Simulation summary

With HSE06, we obtain for the (Al<sub>B</sub> + C<sub>B</sub>) complex in h-BN (at the measured lattice, charge 0, spin 1/2, about C1 symmetry, nucleus: B with 3 N at 1.41 to 1.49 Å, 2.58 Å from the atom with the most spin) a quadrupole coupling eQVzz/h of ¹¹B of 3.39 MHz, a field-gradient asymmetry η of 0.20, a net spin on the atom (in its Voronoi cell) of 0.041 electrons, a net s spin on the atom (in its PAW sphere) of 0.002 electrons and a net p spin on the atom (in its PAW sphere) of 0.022 electrons.